DFT (r2SCAN) run on monoclinic Rb3InO3 (P21/c) finished: compression modulus = 36 GPa
DFT (r2SCAN) run on tetragonal Ti2Rh3Cu (P4/mmm) finished: compression modulus = 209 GPa
DFT (r2SCAN) run on spiroffite (Mn2Te3O8) finished: compression modulus = 45 GPa
DFT-PBEsol run on FeCo3B4 (Pm) finished: compression modulus = 325 GPa
r²SCAN+rVV10 run on Th3P4-type Th3Sb4 finished: compression modulus = 85 GPa
DFT (r2SCAN) run on tetragonal YFe4Ge2 (P42/mnm) finished: compression modulus = 124 GPa
DFT (r2SCAN) run on orthorhombic Y2IrO6 (P212121) finished: compression modulus = 78 GPa
r²SCAN+D4 run on ZnAs (Pbca) finished: compression modulus = 76 GPa
DFT (r2SCAN) run on orthorhombic TiIr2 (Cmmm) finished: compression modulus = 287 GPa
DFT (r2SCAN) run on hexagonal CdHf4N3 (P63/mmc) finished: compression modulus = 190 GPa
DFT (r2SCAN) run on rhombohedral Gd15AcBi16O48 (R3) finished: compression modulus = 72 GPa
DFT (r2SCAN) run on tetragonal Li7VAs4 (P42/nmc) finished: compression modulus = 40 GPa
r²SCAN+U run on monoclinic Sc11W12MoO48 (P2/m) finished: compression modulus = 219 GPa
DFT (r2SCAN) run on MgHgSeS (R3m) finished: compression modulus = 53 GPa
DFT (r2SCAN) run on orthorhombic Cu3Co9O16 (C222) finished: compression modulus = 216 GPa
r²SCAN+rVV10 run on rhombohedral VZn6 (R-3) finished: compression modulus = 99 GPa
DFT (r2SCAN) run on hexagonal Ru2B3 (P63/mmc) finished: compression modulus = 316 GPa
DFT (r2SCAN) run on Ba2Cd3Bi4 (Cmce) finished: compression modulus = 38 GPa
DFT (r2SCAN) run on monoclinic La28FePd11 (Cm) finished: compression modulus = 40 GPa
DFT (r2SCAN) run on orthorhombic Nb2RuIr3 (Cmmm) finished: compression modulus = 302 GPa
DFT (r2SCAN) run on LiLa2RuO6 (P21/c) finished: compression modulus = 105 GPa
DFT (r2SCAN) run on rhombohedral GdBrF2 (R-3m) finished: compression modulus = 32 GPa
DFT (r2SCAN) run on tetragonal HfNi2Ir (P4/mmm) finished: compression modulus = 223 GPa
DFT (r2SCAN) run on Ho3Fe2Ni7 (R-3m) finished: compression modulus = 138 GPa